DFT results

crystal; symmetry; theory; E(VB) − E(VB−1) in the spin channel of the valence-band maximum [eV]
LiO6OsW; P42nm; r2SCAN; 0.00
O6Ra2UZr; Fm-3m; r²SCAN+U; 0.40